r2SCAN+rVV10 gives KTl2In3Se6 (space group C2/m, no. 12) a computed electronic band gap of 0.85 eV.
r2SCAN meta-GGA gives Hf16AgC12S8 (space group R3m, no. 160) a net magnetic moment μ of 0.00 Bohr magnetons per atom.
r2SCAN meta-GGA gives Ca3CdO4 (space group C2/m, no. 12) a volumetric mass density of 4.55 g/cm^3, an E_hull (compound itself excluded from the hull) of 0 meV/atom and an E_coh per atom of 5.08 eV per atom.
r2SCAN meta-GGA predicts that a (110)-oriented surface of ReAl2 (space group I4/mmm, no. 139) has a γ_surf of 1.41 J/m^2.